According to GW (G₀W₀@r2SCAN), WIn2O6 (P2_12_12_1) (start: r²SCAN) has a calculated E_gap of 4.44 eV.

At the r2SCAN level, Be_i in Zr3O (R-3c) shows a Be binding energy (one added atom) of -1.54 eV, a change in cell volume induced by one extra beryllium atom of 10.7 Å^3 and a change in total magnetic moment of the cell on adding one Be atom of 0.00 μ_B.

At the r2SCAN level, a neutral N vacancy in ZrTi2N (Cmmm) (N-rich) shows a formation enthalpy of 4.66 eV.

At the r2SCAN level, MoTiZr (Imma) shows a modulus of rigidity (G) of 37 GPa and a Young's modulus of 101 GPa.

At the r2SCAN level, ordered Ba0.5Ca0.5O2 (P-1) shows a static dielectric constant of 12.5.

According to HSE06+D3, Ti12HgPb7O32 (Cm) has a calculated band gap in the presence of spin-orbit coupling of 2.65 eV, a density of 6.64 g cm⁻³ and an energy relative to the most stable decomposition products of 45 meV per atom.

According to r2SCAN, Br_i in Hf3C2O (C2/m) (remark: with one O atom pushed out of its site) has a change in cell volume induced by one extra bromine atom of 27.3 Å^3.

At the r2SCAN level, Ga2CuTi (P4/mmm) shows an atomic volume of 14.3 Å³/atom.

At the r2SCAN level, Bi2TlSe4 (R-3m) (remark: on (0001)) shows a potential of zero charge (r2SCAN) of 1.07 V and a r²SCAN electrical double-layer capacitance of 12.7 μF/cm².

At the r2SCAN level, CoCu6O8 (Fm-3m) shows an atomic volume of 12.1 Å³/atom.

At the r2SCAN level, SrSiTeO6 (P312) shows an electron polaron level below the CBM of 2.25 eV and an energy gain on self-trapping of an excess electron of 0.71 eV.

According to r2SCAN, Rb2Ga2B2P4O18H2 (P1) has a bulk modulus B0 of 77 GPa.

At the HSE06 level, RuHf8Te6 (Pmmn) shows a calculated E_gap of 0.00 eV.

At the r2SCAN+rVV10 level, the (010) surface of Ti2Se (Pnnm) shows a surface energy of 1.72 J m⁻².

At the r2SCAN level, Sn3Au8 (R-3c) shows a ΔHf of 0.02 eV per atom.

According to r2SCAN, a Pt2BaP3(10-2) slab (P2_1/c) has a surface energy of 0.92 J m⁻².

According to r2SCAN+D4, GeSi2As3 (C2/m) has a total magnetic moment per atom of 0.00 Bohr magnetons per atom.

According to r2SCAN, Os3CoTi8 (P4/mmm) (remark: the magnetic order is undecided) has a largest atomic magnetic moment of 1.31 μ_B, a volume magnetization μ0M of 0.00 T, an abs((N_↑ − N_↓)/(N_↑ + N_↓)) at EF of 0.00 % and an energy gain of the FM state over the most stable alternative spin configuration of 0.0 meV per magnetic atom.

According to an estimate of Ce³⁺'s light (r2SCAN+U ΔSCF and a learned potential's force constants, scaled to measurement), BaHCl3 (P2_1/c) has an estimated Ce³⁺ 5d–4f photoluminescence (PL) energy of 3.49 eV.

According to r2SCAN+rVV10, AlSbO3 (R3m) has a density of 5.81 g cm⁻³, an energy relative to the most stable decomposition products of 114 meV per atom and an E_coh of 5.30 eV per atom.

According to r2SCAN, Ag (Pm-3m) (nonmagnetic calculation) has a ΔHf of 0.03 eV per atom.

At the r2SCAN+rVV10 level, SnHg2S2Br2 (P2_1/c) shows a bulk modulus B0 of 24 GPa.

According to r2SCAN+U, olivine MnMgSiO4 has an atomic volume of 11.1 Å³/atom.

At the r2SCAN+rVV10 level, a HfIn31Te16S32(100) slab (P1) shows a surface energy of 0.49 J m⁻².